First-principles data

L-Mg2NF(100) slab | r2SCAN+rVV10 | surface energy 1.22 J/m2
Cs2ZrW3O12(110) slab (space group C2, No. 5) | r2SCAN+rVV10 | surface energy 0.99 J/m2
Y5Ga3(11-22) slab (space group P63/mcm, No. 193) | r²SCAN | surface energy 1.08 J/m2
LiMn3O6 (space group Cm), (201) surface | r²SCAN (remark: may be polar) | surface energy 0.90 J/m2